Calculated properties

monoclinic HfO2 [P21/c], W on Hf's site next to a vacancy of O / HSE06 hybrid DFT (remark: some electrons of W_Hf–v_O(-3) may be the host's own) / (−2/−3) charge transition level above the VBM 4.99 eV / (−2/−3) charge transition level below the CBM 0.70 eV